Computed values

Formula  Space group  System  Functional  Remark  Result
TaCo2Te3  P2_1/m  isolated sheet, 2 ML  SOGGA  -  density of states within about 0.2 eV of the Fermi level 0.682 states/eV per atom; spin polarisation near the Fermi level -48.35 %; largest spin moment on one atom 1.291 μB
Nb8Ir  Fmmm  -  HSEsol  -  density of states within about 0.2 eV of the Fermi level 0.762 states/eV per atom
Fe2PdNi6  -  (001)-cut slab, thickness t ≈ 7 Å (ordered-cell indices), Co substitution at the outermost Ni sites  HSE06 hybrid DFT  doubtful: the cells may be in different spin or electronic states, so their differences needn't come from the stated change  density of states within about 0.2 eV of the Fermi level 0.258 states/eV per atom; spin polarisation near the Fermi level -17.44 %; largest spin moment on one atom 3.376 μB
PtTa2S2Se4  C2/m  isolated sheet, 2 ML  rev-vdW-DF2  -  density of states within about 0.2 eV of the Fermi level 0.167 states/eV per atom
(110) Sr2AgZn surface  P4/mmm  film 10.9 angstroms in thickness  r2SCAN+SOC  -  density of states within about 0.2 eV of the Fermi level 0.809 states/eV per atom
CaSbF6  R-3  -  SG4  doubtful: the cells may differ in a second way, such as a distortion that only some of them made, so their differences needn't come from the stated change  density of states within about 0.2 eV of the Fermi level 0.573 states/eV per atom
ScGa  Cmcm  -  DFT-LDA  -  density of states within about 0.2 eV of the Fermi level 0.863 states/eV per atom; mean Fermi velocity 2.974 10⁵ m/s
(10-10) BaCu2In surface  P6_3/mmc  film 7.8 angstroms in thickness  TASK  doubtful  density of states within about 0.2 eV of the Fermi level 0.404 states/eV per atom
(101) RuRh4Al5 surface  P4/mmm  film 5.8 angstroms in thickness  r2SCAN meta-GGA  -  density of states within about 0.2 eV of the Fermi level 0.571 states/eV per atom
(100) Sr2MgIn2 surface  P4/mbm  film 11.9 angstroms in thickness  r2SCAN+D3(BJ)  -  density of states within about 0.2 eV of the Fermi level 0.627 states/eV per atom
(110) CrTiZrN3 surface  I4mm  film 8.7 angstroms in thickness  r2SCAN meta-GGA  -  density of states within about 0.2 eV of the Fermi level 0.269 states/eV per atom; spin polarisation near the Fermi level -30.11 %; largest spin moment on one atom 3.038 μB
orthorhombic CoSe2  Pnnm  (010) surface, 17.2 Å film  BEEF-vdW  -  density of states within about 0.2 eV of the Fermi level 0.623 states/eV per atom
Co3PtNi2  P3m1  -  r2SCAN meta-GGA  -  density of states within about 0.2 eV of the Fermi level 0.904 states/eV per atom; spin polarisation near the Fermi level -68.86 %; largest spin moment on one atom 2.035 μB
(10-10) Mg3La3PdAu2 surface  P-62m  film 20.1 angstroms in thickness  GGA-PBEsol  -  density of states within about 0.2 eV of the Fermi level 0.880 states/eV per atom
Y3Au2Ag3  P-62m  -  GGA-PBEsol  -  density of states within about 0.2 eV of the Fermi level 0.605 states/eV per atom; shear modulus (Hill average) 33.47 GPa; Young's modulus (Hill average) 88.91 GPa; elastic constant C11 133.2 GPa; elastic constant C12 64.86 GPa; elastic constant C13 67.64 GPa
Pt8Ge  I4/mmm  (001) surface, 4.0 Å film  SCAN+rVV10  doubtful  density of states within about 0.2 eV of the Fermi level 1.161 states/eV per atom